{"formula": "C13H17BrO3", "sg": "P21", "xc": "HSE06", "theoretical direct band gap [eV]": 4.08, "theoretical band gap in the presence of spin-orbit coupling [eV]": 4.02}
{"formula": "BaCoCl4", "sg": "I41/amd", "xc": "HSE06", "theoretical direct band gap [eV]": 4.80}
{"formula": "Cu2HgSiTe2S2", "sg": "C2", "xc": "HSE06", "theoretical direct band gap [eV]": 1.01, "theoretical band gap in the presence of spin-orbit coupling [eV]": 0.95, "theoretical min. direct gap (incl. SOC) [eV]": 0.95}
{"formula": "Cs2AuNbS4", "sg": "Fddd", "xc": "HSE06", "theoretical direct band gap [eV]": 2.72, "theoretical band gap in the presence of spin-orbit coupling [eV]": 2.52, "theoretical min. direct gap (incl. SOC) [eV]": 2.70}
{"formula": "CaAg2TiF8", "sg": "P2/m", "xc": "r²SCAN", "theoretical direct band gap [eV]": 1.94}
{"formula": "C8H12F6N3P", "sg": "P-1", "xc": "HSE06", "theoretical direct band gap [eV]": 6.12, "theoretical band gap in the presence of spin-orbit coupling [eV]": 6.10}
{"formula": "K2In2Te3", "sg": "C2/m", "xc": "HSE06", "theoretical direct band gap [eV]": 1.63, "theoretical band gap in the presence of spin-orbit coupling [eV]": 1.51, "theoretical min. direct gap (incl. SOC) [eV]": 1.51}
{"formula": "Cs3AuF6", "sg": "P4/mnc", "xc": "HSE06", "theoretical direct band gap [eV]": 3.37, "theoretical band gap in the presence of spin-orbit coupling [eV]": 3.39, "theoretical min. direct gap (incl. SOC) [eV]": 3.45}
{"formula": "HgCdS2", "sg": "R-3m", "xc": "HSE06", "theoretical direct band gap [eV]": 1.83, "theoretical band gap in the presence of spin-orbit coupling [eV]": 1.68, "theoretical min. direct gap (incl. SOC) [eV]": 1.83}
{"formula": "C14H26Cl8Cu2N4O2", "sg": "P-1", "xc": "HSE06", "theoretical direct band gap [eV]": 3.31}
{"formula": "Sc2Zr2O7", "sg": "C2/m", "xc": "GW (G₀W₀@r2SCAN)", "theoretical direct band gap [eV]": 6.59, "VBM quasiparticle weight Z": 0.76, "spectral weight of the quasiparticle peak at the CBM": 0.82, "theoretical band gap in the presence of spin-orbit coupling [eV]": 6.57, "theoretical min. direct gap (incl. SOC) [eV]": 6.59}
{"formula": "Mg2PdO4", "sg": "Imma", "xc": "HSE06", "theoretical direct band gap [eV]": 2.54, "theoretical band gap in the presence of spin-orbit coupling [eV]": 2.47}